Simulation summary

CuCrF5 (C2/m) by r2SCAN+U shifted to the HSE06 gap => photon energy hν at the 1 per micron onset of direct absorption 4.48 eV, calculated absorption onset relative to the band gap 0.22 eV, photon energy hν at the 10 per micron onset of direct absorption 4.60 eV, direct-transition absorption coefficient α(589 nm) 0.00 per μm, photovoltaic efficiency limit of a 0.5 μm film from direct optical transitions 0.0 %